crystal	symmetry	case	functional	electron affinity [eV]
(10-1)-oriented CaPb2UO6 surface	P21/c, No. 14	top layer O, then O, from the bulk band edges	r²SCAN	3.8
(102)-oriented tetragonal Ru2Ge3 surface	-	top layer Ge, then Ge and 2 Ru, from the bulk band edges	HSE	3.4
(110)-oriented MgAlON surface	Pca21, No. 29	top layer O, then Mg, from the bulk band edges	r²SCAN	1.2
dehydroxylated pyrophyllite (Al2Si4O11)	P-1	(001) surface, ending in 2 O over O, from the bulk band edges	r2SCAN+rVV10	2.4